Computed values

Within rev-vdW-DF2, the reaction Si2H6* → 2 SiH3* on Ru/Si-terminated CsCl-type RuSi(110) precovered with 14.4 Si per nm² (0.97 nm² cell) (remark: the surface itself rearranges) is found to have a Si–Si distance at the transition state (breaking bond) of 2.62 Å, a magnitude of the imaginary frequency at the transition state in the rigid-slab approximation of 211 cm^-1, a net charge on the adsorbate at the saddle point (Bader partitioning) of -0.15 e and a ZPVE correction to the forward barrier height of -0.04 eV.

Within rev-vdW-DF2, Si2H6* → 2 SiH3* on Si-terminated tetragonal MoSi2(112) with 4.8 Cl/nm² preadsorbed (1.24 nm² cell) (remark: the surface itself rearranges; the layer rearranges into a higher form than its reference, and a lower one may exist; DFT didn't follow the whole path; further bonds break past the saddle) is found to have a Si–Si distance at the transition state (breaking bond) of 2.62 Å, a magnitude of the imaginary frequency at the transition state in the rigid-slab approximation of 146 cm^-1, a net charge on the adsorbate at the saddle point (Bader partitioning) of -0.15 e and a ZPVE correction to the forward barrier height of -0.09 eV.

the reaction Si2H6* → 2 SiH3* on Ni/Si-terminated NiSi(111) precovered with 1.3 iPr-amd per nm² (1.54 nm² cell, iPr-amd: N,N'-diisopropylacetamidinate) was studied in rev-vdW-DF2, where its Si–Si distance at the transition state (breaking bond) equals 2.58 Å, its magnitude of the imaginary frequency at the transition state in the rigid-slab approximation equals 117 cm^-1, its net charge on the adsorbate at the saddle point (Bader partitioning) equals -0.22 e and its ZPVE correction to the forward barrier height equals -0.07 eV.